{"formula": "nickel pyrovanadate", "sg": "C2/m, monoclinic", "xc": "r²SCAN+U", "total magnetic moment per atom [Bohr magnetons per atom]": 0.00}
{"formula": "C12H16Br2CuN2O3", "sg": "P-1", "xc": "r²SCAN+rVV10", "ΔE_f [eV per atom]": -0.28}